{"formula": "GaSn4", "sg": "Ccce, no. 68", "xc": "PW91", "remark": "doubtful", "density of states within about 0.2 eV of the Fermi level [states/eV per atom]": 0.549}
{"formula": "ordered CdAl1.5Ga0.5S4", "sg": "C2, no. 5", "xc": "r²SCAN", "remark": "doubtful", "hole mass (harmonic mean over directions) [m_e]": 1.207}
{"formula": "MnZnCo4S8", "sg": "F-43m", "xc": "PBE", "largest spin moment on one atom [μB]": 3.790}
{"formula": "gamma-InSe", "sg": "R3m", "case": "+2.25% uniaxial strain along [11-20], other dimensions held", "xc": "PBE+D3(BJ)", "mean distance to the nearest neighbour [Å]": 2.667, "shortest distance from In to its first shell of neighbours [Å]": 2.666, "longest distance from In to its first shell of neighbours [Å]": 2.801}